First-principles data

Fe13Ge3 (Pm-3m) by DFT (PBEsol) => mean atomic volume 11.1 Å^3/atom